DFT results

1. methylated amorphous SiO₂ with 2.8 Si-CH₃/nm² and 1.4 OH/nm² (model of SiOCH), reaction Mo(PhEt)2 → Mo(PhEt)* + PhEt (Mo(PhEt)2 = bis(ethylbenzene)molybdenum), simulation cell cross-section 1.45 nm²: ωB97M-V//r2SCAN+rVV10 (remark: r2SCAN+rVV10 missed its lab check on barriers; a higher saddle may lie on the way; a lower path may exist; an approximate top, which may be no true saddle; one patch of a glass that a learned potential made; the saddle covers only part of the step; the saddle may be that of another motion; the slab may have a lower form) activation energy Ea referenced to the adsorbed state 2.38 eV, transition-state energy referenced to the reactants at infinite separation 1.39 eV
2. Si at the coherent interface of Rh(111) with Ru(0001), substituting for Rh 1.1 Å from the interface plane, one solute atom per 0.75 nm², matched at 1:1 surface cells, rotated by 0°, Ru strained by -0.6% and -0.6%: r2SCAN (remark: not checked against measurements; an idealized interface, with no sites tried inside the Ru) E_seg relative to a substitutional site in bulk Rh (negative if bound) 0.37 eV
3. CH₂C(O)CHC(CH)O/Mo(321): rev-vdW-DF2 nearest surface Mo distance from adsorbate C 2.12 Å, nearest surface Mo distance from adsorbate H 1.97 Å, nearest surface Mo distance from adsorbate O 2.01 Å, C-H bond length of the adsorbed species 1.17 Å, length of the longest C-C bond within the adsorbed species 1.46 Å, longest C-O bond length in the adsorbate 1.39 Å
4. amorphous InGaZnO4, O atom (bonded to 3 In; 3.15 Å from the defect) at an O vacancy holding one H (charge +1; as H on metal; the missing O was bonded to 3 In and 1 Zn; nearest metals Zn at 2.1 Å, In at 2.1 Å, In at 2.6 Å, In at 2.8 Å and Ga at 3.0 Å): r2SCAN (remark: not checked against measurements; a learned potential made the glass; the structure isn't a minimum in HSE06; without the cell's charged background, about 0.2 eV higher per unit of positive charge; with the core hole its sign may differ) O 1s binding energy shift in the initial-state approximation, relative to the O mean in the pristine film -0.14 eV, initial-state chemical shift of the O 1s XPS binding energy from the same atom's defect-free value -0.04 eV
5. the gas-phase reaction Sc(acac)3 → Sc(CH3C(O)CHC(CH2)O)(acac) + Hacac, Hacac: acetylacetone (enol), acac: acetylacetonate: RPBE//PBE0-D3(BJ) (remark: not checked against measurements) reaction enthalpy at 298 K 214.4 kJ mol⁻¹
6. AlN (aluminum nitride), interstitial C atom, charge +1, spin 1/2, about Cs symmetry, nucleus: C with 1 N at 1.24 Å and 2 Al at 1.95 to 1.96 Å, part of the defect, 1.24 Å from the atom with the most spin: PBEsol on HSE06 geometries ¹³C isotropic hyperfine parameter a_iso -12.5 MHz, dipolar part of the ¹³C hyperfine interaction, (A∥ − A_iso)/2 32.0 MHz, ∫(ρ↑ − ρ↓) dV over the atom's Voronoi cell 0.276 electrons
7. N₂H₄/NiSi(010) adsorption system, bare substrate, Pnma axes with b < a and b < c, coverage 0.89 per nm², reacted: split into 2 × NH2 (on Si), 1 N-N bond opened: RPBE (remark: not checked against measurements; the thin slab distorts; the surface is metastable, as it has a lower form; other products may be lower) reactive adsorption energy relative to the gas-phase molecule (negative = exothermic) -3.28 eV
8. Sn_P in free-standing monolayer phosphorene: HSE06 highest thermodynamically stable charge state 0.00 e, smallest stable q (signed) -1 e
9. aqueous cleavage of the B-N bond of B(OH)2-NHBH2 (a cluster model of boron nitride) by F⁻, 3 added explicit waters, c(etchant) = 1 mol/L, along the associative path: ωB97M-V/SMD//B3LYP-D4 (remark: this method missed its lab check; the change with temperature is unreliable) ΔG‡ at 80 °C (maximum rise in G from the reactants or any prior minimum) 125.3 kJ mol⁻¹, per-bond log10 TST rate (rate in s⁻¹) for 1 M etchant at T = 80 °C -5.7
10. ordered Hf₀.₅Zr₀.₅O₂ in #7, Pt substitutional on Hf, total magnetic moment 0 μB for q = 0 and 1 μB for q = -1: DD-r2SCAN (remark: such values missed their lab check) FWHM at 0 K of the luminescence from electron capture by a centre of charge 0 0.61 eV
11. bare Co(0001) against SiOCH (modelled by methylated amorphous SiO₂ with 2.8 Si-CH₃ and 1.4 OH per nm²), initial uptake of tricarbonyl(2,3-dimethylbutadiene)ruthenium with no inhibitor, under 10 Pa of precursor: transition-state theory on r2SCAN+rVV10 (no better than guessing on published processes) (remark: this method missed its lab check on sticking probabilities; first steps on ideal surfaces, not a film's selectivity; one patch of a glass that a learned potential made; the limits are for a further step that takes 1 s or no time; the slab may have a lower form; this approach missed its lab check on selectivity; uptake on Co(0001) may be too high; uptake on SiOCH may be too low) lower bound on the base-10 logarithm of the uptake rate on Co(0001) relative to SiOCH at 250 °C 12.0, lower bound on the base-10 logarithm of the uptake rate on Co(0001) relative to SiOCH at 350 °C 11.1, upper estimate of log10 of the uptake rate on Co(0001) relative to SiOCH at 250 °C 13.6, upper estimate of log10 of the uptake rate on Co(0001) relative to SiOCH at 350 °C 13.7
12. bare Ru(0001), ordered monolayer of the sulfonic acid C12H26O3S (R-SO3H → RSO3* + ½ H2, R = dodecyl), 4.54 molecules per nm², 2 per cell: rev-vdW-DF2 (remark: this kind of calculation missed its lab check; such tilts were far too large) average chain tilt angle with respect to the surface normal 39.5 deg
13. bare Cu(111), reaction [C2H3O2]* + HfCp2Cl2 → Cl* + [C2H3O2]Hf(C5H5)2Cl* (HfCp2Cl2 = dichlorobis(cyclopentadienyl)hafnium) at a full inhibitor layer of acetic acid (bound by AcOH → C2H3O2* + ½ H2; 6.7 per nm²), 1.48 nm² cell, gas at 10 Pa: transition-state theory on optB88-vdW//r2SCAN+rVV10 (remark: not checked against measurements; a higher saddle may lie on the way; a surface atom is drawn up, over an unknown barrier; an unconfirmed saddle; the product can fall back, so it assumes a further step that takes 1 s; with estimated vibrations) log10 of the site-normalised net rate (s⁻¹) at 150 °C, parallel reactions not considered -17.9, log10 of the site-normalised net rate (s⁻¹) at 250 °C, parallel reactions not considered -17.2, log10 of the site-normalised net rate (s⁻¹) at 350 °C, parallel reactions not considered -16.7
14. the gas-phase dissociation SbHF → SbH + F: CCSD(T)//ωB97X-D3(BJ) (remark: not checked against measurements) BDE at 0 K 4.19 eV
15. amorphous 2:3:1 indium-gallium-zinc oxide, O atom (neighbours Ga at 1.90 Å (which has 4 O), Zn at 2.03 Å (4 O), Ga at 2.03 Å (5 O), In at 2.19 Å (5 O); 2.37 Å from the defect) at an O vacancy (charge +1; the missing O was bonded to 1 In and 2 Ga; nearest metals Ga at 1.8 Å, In at 2.1 Å, Ga at 2.6 Å, Ga at 3.4 Å and Ga at 3.7 Å): r2SCAN (remark: not checked against measurements; a learned potential made the glass; this form is never the stable one in HSE06) isotropic component of the ¹⁷O hyperfine tensor -88.0 MHz, smallest-magnitude principal component of the oxygen-17 hyperfine interaction -81.0 MHz, ¹⁷O hyperfine coupling Ayy (intermediate-magnitude principal value) -81.0 MHz, principal ¹⁷O hyperfine coupling constant of largest magnitude -103 MHz
16. 4H-silicon carbide, N-O pair (Nᵢ–Oᵢ), ground-state configuration in each charge state: DD-r2SCAN (remark: not checked against measurements) minimum eigenvalue of the elastic dipole tensor P(q = -1), electron chemical potential at the VBM (positive for a defect that expands the host) 16.4 eV, middle principal elastic dipole moment at charge -1, Fermi level at VBM (sign convention: positive expands the crystal) 17.3 eV, elastic dipole tensor, max. principal value (q = -1, EF at VBM, > 0 for expansion) 41.0 eV
17. step WBr₅* + H* → WBr₄* + HBr* on the Si-terminated (112) facet of the tetragonal phase of WSi₂: r2SCAN+rVV10//rev-vdW-DF2 (remark: the same calculation in rev-vdW-DF2 missed its lab check) activation energy relative to the separately adsorbed reactants 2.26 eV
18. a shorted capacitor of tetragonal (P4mm) PbTiO3 (001) between Pt(001) electrodes, 17 cation planes thick, ending in TiO2, fcc Pt strained to fit the film, abrupt single-domain model, with Hf in place of all the outermost cations at its top interface, at the bottom electrode: r2SCAN+rVV10 (remark: this method missed its lab check; includes any change in the interface's bonding) change in electron Schottky barrier height on polarization reversal (P away from minus toward the electrode) 0.58 eV, thick-film-scaled ΔΦB for electrons (P away from electrode − P toward electrode) 0.55 eV, λ_eff 0.027 Å
19. gas-phase reaction AlCl2(dmae) → AlCl2 + dmae, dmae: 2-dimethylaminoethoxo: r2SCAN-D4//PBE0-D3(BJ) (remark: not checked against measurements) enthalpy of bond dissociation at 298 K 546.9 kJ mol⁻¹
20. amorphous In-Ga mixed oxide with a molar In-to-Ga ratio of 1:1, In atom (bonded to 5 O; 3.29 Å from the defect) at interstitial H (charge +1; as a hydroxyl; nearest metals Ga at 2.4 Å, In at 2.7 Å, Ga at 2.8 Å, In at 2.9 Å and In at 3.1 Å): LAK on r2SCAN geometries (remark: such values missed their lab check, which had only other elements; a learned potential made the glass; includes a lasting rearrangement of the glass) ¹¹⁵In NQCC (C_Q) 159 MHz
21. hydroxylated monoclinic ZrO₂(1̄11) with 4.5 bridging OH/nm², reaction O-H* + Zr(NEtMe)4 → O-Zr(NEtMe)3* + HNEtMe (first ligand exchange), periodic surface cell, 1.33 nm²: r2SCAN+rVV10 (remark: not checked against measurements) pre-reaction adsorption energy, negative when bound -2.37 eV, reaction energy from separated reactants to separated products -2.35 eV, E_rxn at the most stable site found (separated products vs. separated reactants) -3.16 eV, reaction energy excluding product desorption (separated reactants to adsorbed products) -3.01 eV, E_des of the gaseous product 0.66 eV
22. a 5-atom W cluster on monolayer WSe2, lowest form found, unreacted with the surface: PBEsol (remark: the same calculation in r2SCAN+rVV10 missed its lab check) ΔE per atom relative to bulk metal 3.71 eV, E_bind per atom, free-atom reference (positive = stable) 5.44 eV
23. ferroelectric t-PbTiO₃(001) (P4mm) between (001)-oriented palladium plates with no voltage across them, 17 cation planes thick, ending in PbO, fcc Pd strained to fit the film, abrupt single-domain model, planes counted from the interface that the polarization points away from: r2SCAN+rVV10 (remark: not checked against measurements) out-of-plane polar displacement of cations relative to anions in cation layer 13 0.40 Å, out-of-plane polar displacement of cations relative to anions in cation layer 14 0.30 Å, out-of-plane polar displacement of cations relative to anions in cation layer 15 0.40 Å, out-of-plane polar displacement of cations relative to anions in cation layer 16 0.31 Å, out-of-plane polar displacement of cations relative to anions in cation layer 17 0.40 Å
24. the intrinsic stacking fault on (111) in a random fcc Ag0.5Au0.5 alloy, without segregation: PBEsol on r2SCAN geometries (remark: the same calculation in r2SCAN missed its lab check) planar fault energy 29.2 mJ/m²